Crystal	Space group	Case	Theory	Remark	Result	experiment
monoclinic Cu2ThK2S4	C2/m	external pressure of 6 GPa	PET-OMat-S+D3(BJ) (machine-learned potential)	-	min. optical phonon freq. at Γ (imag. as negative) 84.91 cm⁻¹	-
ε-InSe	-	external pressure of 6 GPa	r²SCAN+D3(BJ)	-	min. optical phonon freq. at Γ (imag. as negative) 33.40 cm⁻¹; phonon thermal conductivity along the c-axis at 300 K 5.108 W/m-K	InSe (γ, R3m) at ambient pressure: thermal conductivity 1.74 W/(m K) (along c)
cubic InRbCs2F6	Fm-3m	-	r²SCAN	-	cell volume per atom 21.2 Å3/atom	-
rhombohedral NbCsF6	R-3m	-	GGA-PBEsol	-	formation enthalpy -3.17 eV/atom	-
Sn2AsI	R-3m	-	GGA-PBEsol	without LO-TO splitting	highest Γ-point phonon frequency 137 cm⁻¹	-
orthorhombic PbGeSi2O8	Immm	-	GGA-PBEsol	-	bulk elastic modulus 225 GPa	-
monoclinic K2LiNaS2	C2	-	GGA-PBEsol	-	harmonic average of the effective mass of holes over crystal directions 0.933 mₑ	-
trigonal BiTlCl6	P312	-	mTASK	doubtful	CBM effective mass 1.82 mₑ	-